Calculated properties

compound; system; theory; remark; result
amorphous InGaZnO4 with a low mass density of 5.53 g cm⁻³; "Ga atom (bonded to 4 O; to 6 O without the defect; 2.09 Å from the defect) at an O vacancy (charge +2; the missing O was bonded to 2 Ga and 1 Zn; nearest metals Ga at 1.8 Å, Zn at 2.0 Å, Ga at 2.1 Å, Ga at 3.3 Å and Ga at 3.7 Å)"; r2SCAN meta-GGA; "not checked against measurements; a learned potential made the glass; without the cell's charged background, about 0.2 eV higher per unit of positive charge; with the core hole its sign may differ"; "Ga 1s XPS binding energy shift (initial-state approximation) referenced to the mean of all Ga sites in the defect-free film 0.60 eV; defect-induced initial-state shift in the Ga 1s binding energy of the same atom 0.56 eV"
amorphous multicomponent oxide with In, Ga and Zn cations in a mole ratio of 10:1:1; "Ga atom (bonded to 4 O; 3.61 Å from the defect) at an O vacancy holding one H (charge -1; as H on metal; the missing O was bonded to 3 In; nearest metals In at 2.1 Å, In at 2.1 Å, In at 3.1 Å, In at 3.6 Å and Ga at 3.7 Å)"; r2SCAN meta-GGA; "not checked against measurements; a learned potential made the glass; it may ionize in a larger cell; metals trap two of the electrons, and in HSE06 such forms are almost never as stable as charge +1; includes a lasting rearrangement of the glass; without the cell's charged background, about 0.2 eV higher per unit of positive charge; with the core hole its sign may differ"; "Ga 1s XPS binding energy shift (initial-state approximation) referenced to the mean of all Ga sites in the defect-free film -0.17 eV; defect-induced initial-state shift in the Ga 1s binding energy of the same atom 0.03 eV"
amorphous oxide of In and Ga in the atomic ratio 1:2; "Ga atom (bonded to 5 O; 3.24 Å from the defect) at an O vacancy holding two H (charge 0; as two H on metals; the missing O was bonded to 1 In and 2 Ga; nearest metals Ga at 1.9 Å, In at 2.4 Å, In at 3.1 Å, Ga at 3.3 Å and Ga at 3.4 Å)"; r2SCAN meta-GGA; "not checked against measurements; a learned potential made the glass; includes a lasting rearrangement of the glass; with the core hole its sign may differ"; "Ga 1s XPS binding energy shift (initial-state approximation) referenced to the mean of all Ga sites in the defect-free film 0.09 eV; defect-induced initial-state shift in the Ga 1s binding energy of the same atom -0.07 eV"
amorphous Ga-Zn oxide (Ga:Zn = 1:5); "Ga atom (bonded to 4 O; 3.96 Å from the defect) at an O vacancy (charge 0; the missing O was bonded to 4 Zn; nearest metals Zn at 1.6 Å, Zn at 1.7 Å, Zn at 1.7 Å, Zn at 1.9 Å and Zn at 3.7 Å)"; r2SCAN meta-GGA; "not checked against measurements; a learned potential made the glass; with the core hole its sign may differ"; "Ga 1s XPS binding energy shift (initial-state approximation) referenced to the mean of all Ga sites in the defect-free film 0.20 eV; defect-induced initial-state shift in the Ga 1s binding energy of the same atom 0.09 eV"
amorphous In-Ga-Zn oxide (In:Ga:Zn = 1:3:6); "Ga atom (with a share of the trapped electrons; neighbours O at 1.84, 1.85 and 2.02 Å; nearest metal Ga at 2.51 Å; 1.67 Å from the defect) at an O vacancy (charge 0; the missing O was bonded to 1 In, 2 Ga and 1 Zn; nearest metals Ga at 1.7 Å, Ga at 1.7 Å, Zn at 1.8 Å, In at 2.7 Å and Ga at 3.2 Å)"; r2SCAN meta-GGA; "not checked against measurements; a learned potential made the glass; with the core hole its sign may differ"; "Ga 1s XPS binding energy shift (initial-state approximation) referenced to the mean of all Ga sites in the defect-free film 0.66 eV; defect-induced initial-state shift in the Ga 1s binding energy of the same atom 0.21 eV"
amorphous oxide of Ga and Zn in the atomic ratio 5:1; "Ga atom (bonded to 4 O; 3.27 Å from the defect) at an O vacancy (charge +2; the missing O was bonded to 2 Ga and 1 Zn; nearest metals Ga at 2.0 Å, Zn at 2.4 Å, Ga at 2.9 Å, Ga at 3.0 Å and Ga at 3.1 Å)"; r2SCAN meta-GGA; "not checked against measurements; a learned potential made the glass; includes a lasting rearrangement of the glass; without the cell's charged background, about 0.2 eV higher per unit of positive charge; with the core hole its sign may differ"; "Ga 1s XPS binding energy shift (initial-state approximation) referenced to the mean of all Ga sites in the defect-free film 0.33 eV; defect-induced initial-state shift in the Ga 1s binding energy of the same atom 0.17 eV"
amorphous oxide of In and Ga in the atomic ratio 1:1; "Ga atom (bonded to 4 O; 3.29 Å from the defect) at interstitial H (charge +1; as a hydroxyl; nearest metals In at 2.7 Å, In at 2.7 Å, In at 2.9 Å, Ga at 2.9 Å and In at 3.0 Å)"; r2SCAN meta-GGA; "not checked against measurements; a learned potential made the glass; without the cell's charged background, about 0.2 eV higher per unit of positive charge; with the core hole its sign may differ"; "Ga 1s XPS binding energy shift (initial-state approximation) referenced to the mean of all Ga sites in the defect-free film -0.06 eV; defect-induced initial-state shift in the Ga 1s binding energy of the same atom 0.00 eV"
amorphous multicomponent oxide with In, Ga and Zn cations in a mole ratio of 2:1:1; "Ga atom (bonded to 4 O; 3.52 Å from the defect) at an O vacancy (charge +2; the missing O was bonded to 2 In and 2 Zn; nearest metals Zn at 2.2 Å, Zn at 2.4 Å, In at 2.5 Å, In at 2.7 Å and Ga at 2.9 Å)"; r2SCAN meta-GGA; "not checked against measurements; a learned potential made the glass; includes a lasting rearrangement of the glass; without the cell's charged background, about 0.2 eV higher per unit of positive charge; with the core hole its sign may differ"; "Ga 1s XPS binding energy shift (initial-state approximation) referenced to the mean of all Ga sites in the defect-free film 0.00 eV; defect-induced initial-state shift in the Ga 1s binding energy of the same atom 0.20 eV"
amorphous In-Ga-Zn oxide (In:Ga:Zn = 1:3:2); "Ga atom (bonded to 6 O; to 4 O without the defect; 3.89 Å from the defect) at an O vacancy (charge +2; the missing O was bonded to 1 In, 1 Ga and 1 Zn; nearest metals In at 2.2 Å, Ga at 2.5 Å, Zn at 2.7 Å, Zn at 3.0 Å and Ga at 3.8 Å)"; r2SCAN meta-GGA; "not checked against measurements; a learned potential made the glass; includes a lasting rearrangement of the glass; without the cell's charged background, about 0.2 eV higher per unit of positive charge; with the core hole its sign may differ"; "Ga 1s XPS binding energy shift (initial-state approximation) referenced to the mean of all Ga sites in the defect-free film -0.25 eV; defect-induced initial-state shift in the Ga 1s binding energy of the same atom -0.08 eV"
amorphous multicomponent oxide with In, Ga and Zn cations in a mole ratio of 1:1:4; "Ga atom (neighbours O at 1.83, 1.85, 1.86 and 1.87 Å; nearest metal Ga at 2.99 Å), quenched structure 3, no defects"; r2SCAN meta-GGA; "not checked against measurements; a learned potential made the glass"; Ga 1s XPS binding energy shift (initial-state approximation) referenced to the mean of all Ga sites in the defect-free film -0.06 eV
amorphous oxide of Ga and Zn in the atomic ratio 2:1; "Ga atom (bonded to 4 O; 3.73 Å from the defect) at an O vacancy holding two H (charge 0; as two H on metals; the missing O was bonded to 3 Ga; nearest metals Ga at 1.6 Å, Ga at 2.2 Å, Ga at 3.1 Å, Zn at 3.2 Å and Ga at 3.3 Å)"; r2SCAN meta-GGA; "not checked against measurements; a learned potential made the glass; with the core hole its sign may differ"; "Ga 1s XPS binding energy shift (initial-state approximation) referenced to the mean of all Ga sites in the defect-free film 0.54 eV; defect-induced initial-state shift in the Ga 1s binding energy of the same atom -0.03 eV"
amorphous In-Ga-Zn oxide (In:Ga:Zn = 1:2:1); "Ga atom (bonded to 5 O; 3.82 Å from the defect) at interstitial H (charge +1; as a hydroxyl; nearest metals Ga at 2.4 Å, Ga at 2.4 Å, Ga at 2.7 Å, Ga at 2.8 Å and Ga at 3.2 Å)"; r2SCAN meta-GGA; "not checked against measurements; a learned potential made the glass; includes a lasting rearrangement of the glass; without the cell's charged background, about 0.2 eV higher per unit of positive charge; with the core hole its sign may differ"; "Ga 1s XPS binding energy shift (initial-state approximation) referenced to the mean of all Ga sites in the defect-free film -0.09 eV; defect-induced initial-state shift in the Ga 1s binding energy of the same atom 0.11 eV"